Computed values

r²SCAN+rVV10 run on rhombohedral GeBiSbTe4 [R3m] finished: electron effective mass = 0.11 m_e
LDA run on zinc-blende silicon carbide, indium substitutional on silicon (In_Si), 1 in 27 (remark: doubtful: the moment doesn't fit the electron count, so bands are partly filled on this k-mesh) finished: net spin moment of the cell = 0.594 μB, largest spin moment on one atom = 0.076 μB
PBEsol run on WSiC2 [P3m1] finished: density of states within about 0.4 eV of the Fermi level = 0.295 states/eV per atom
LDA run on trigonal Si2CGe [P3m1], neutral carbon monovacancy (V_C) (site 1 of 2), 32-atom cell finished: density of states within about 0.4 eV of the Fermi level = 0.172 states/eV per atom
PBE run on monoclinic Si3Ge3N8 [C2] (remark: doubtful: it includes the strain energy of another functional's geometry) finished: energy of mixing from Ge3N4 and Si3N4 in the I-43d structure = 2.077 meV/atom
revPBE run on γ-Ge3N4 [Fd-3m] (remark: doubtful: it includes the strain energy of another functional's geometry) finished: formation energy = 0.23 eV/atom [observed: Ge3N4 (phase not stated): formation enthalpy = -65.3 kJ/mol (298 K)]
PBE+D3(BJ) run on monoclinic BiSbTe3 [P2_1/m], ultrathin sheet, 1 layer finished: cleavage energy = 0.45 J/m2
PBEsol run on BaSr, (010) film, about 13 Å thick ({110} on the underlying cubic axes) finished: work function = 2.60 eV
PBEsol run on delta1-molybdenum mononitride, (11-20) facet, 8.6 Å film (remark: doubtful: it includes the strain energy of another functional's geometry) finished: surface energy = 2.22 J/m2
PBE run on thortveitite-type yttrium pyrosilicate, (110) facet, 10.7 Å film finished: ionization potential = 6.31 eV
LDA run on Ti2CSn MAX phase [P6_3/mmc], neutral titanium monovacancy (V_Ti), 32-atom cell finished: density of states within about 0.4 eV of the Fermi level = 0.402 states/eV per atom
PBEsol run on SnSi4C5 [P3m1], In substituting for Sn, 1 in 4 finished: lattice constant a = 3.166 Å, lattice constant c = 13.15 Å, mean distance from the doped site to its 4 nearest neighbours = 2.126 Å, change in volume per atom = -0.210 %
PBEsol run on hexagonal Nb5C2N3 [P-6m2] finished: elastic constant C33 = 803.4 GPa, elastic constant C44 = 146.5 GPa, Poisson's ratio (Hill average) = 0.256
PBE run on orthorhombic IrNi2Au [Pmmm], (110) facet, 6.5 Å film (remark: doubtful) finished: magnetic moment = 0.48 μB/atom
PBE run on rhombohedral chromium sesquisulfide, bromine substitutional on sulfur (Br_S), 1 in 18 finished: net spin moment of the cell = 1 μB, largest spin moment on one atom = 3.333 μB
PBE run on WSSe, neutral antisite tungsten on the sulfur sublattice (W_S) in a sheet, 36-atom cell (remark: doubtful) finished: ionization potential = 4.10 eV
MACE-MPA-0 (machine-learned potential) run on orthorhombic ZrVB4 [Immm] finished: bulk modulus = 235 GPa
r²SCAN run on hexagonal molybdenum monoarsenide (MoAs) [P6_3/mmc], antimony substitutional on molybdenum (Sb_Mo) (site 2 of 2), 1 in 16 finished: lattice constant a = 3.393 Å, lattice constant c = 13.36 Å, mean distance from the doped site to its 6 nearest neighbours = 2.722 Å, change in volume per atom = 2.973 %
PBE+U run on rutile TiO2 [P42/mnm], (110) surface, 13.0 Å film (remark: doubtful: it includes the strain energy of another functional's geometry) finished: surface energy = 0.69 J/m2 [observed: TiO2 (rutile, P42/mnm): mean surface energy = 2.2 J/m² (anhydrous surface)]
PBE+D3(BJ) run on 12R-lead(II) iodide, ultrathin sheet, 1 layer finished: mean distance to the nearest neighbour = 3.243 Å, height between the outermost atoms = 3.834 Å, lattice constant a = 4.531 Å
LDA run on NaLaZn4P4 [P2/m] (remark: doubtful: the gap is so narrow that the bands may be inverted) finished: hole mass (harmonic mean over directions) = 0.241 m_e
HSE06@PBE run on scheelite-type CaZnF4, (001) facet, 5.5 Å film finished: ionization potential = 10.17 eV
RPBE run on HfTaTiVSi8 [Cm] (remark: doubtful: it includes the strain energy of another functional's geometry) finished: energy of mixing from Hf2TiVSi8 and Ta2TiVSi8 in the Cm structure = 1.250 meV/atom
PBE run on cubic Li6VCl8 [Fm-3m] finished: largest spin moment on one atom = 3.128 μB